We ran r²SCAN+rVV10 on a P atom (bonded to 3 O and C) of gaseous butylphosphonic acid (BuPO3H2) (molecule in isolation) and found that its shortest bond length P-O is 1.47 Å, its longest bond length P-O is 1.60 Å and its bond length P-C is 1.79 Å. We ran r²SCAN+rVV10 on a P atom (in C4H10O3P; bonded to 3 O and C) of reacted BuPO3H2 (split into C4H10O3P (on Zr) and H (on O)) on hydroxylated (-111) surface of monoclinic ZrO2 with 4.5 bridging OH groups per nm² (coverage = 0.75/nm2) (remark: other products may be lower) and found that its shortest bond length P-O is 1.50 Å, its longest bond length P-O is 1.63 Å, its bond length P-C is 1.79 Å and its height above the adsorbate-free surface's top heavy atom is 1.4 Å. When a P atom (bonded to 3 O and C) of intact adsorbed BuPO3H2 on dried amorphous SiO2 surface with strained, exposed Si and a free OH density of 1.4 nm⁻² (coverage = 0.69/nm2) is calculated with r²SCAN+rVV10 (remark: one small patch, and a learned potential made the glass; the surface is metastable, as it has a lower form; at best metastable, as a reacted form is lower), the shortest bond length P-O is 1.54 Å, the longest bond length P-O is 1.56 Å, the bond length P-C is 1.76 Å and the height above the adsorbate-free surface's top heavy atom is 0.4 Å.